{"compound": "pyrite-type GeN2", "space_group": "Pa-3", "system": "+1% biaxial strain in the (001) plane", "method": "DFT-PBEsol", "strain energy [meV atom⁻¹]": 3.017, "average in-plane stress (tensile positive) [GPa]": 5.502}
{"compound": "Li2O", "space_group": "P42/mnm", "system": "+3% biaxial strain in the (001) plane", "method": "WC", "strain energy [meV atom⁻¹]": 6.540, "average in-plane stress (tensile positive) [GPa]": 3.589}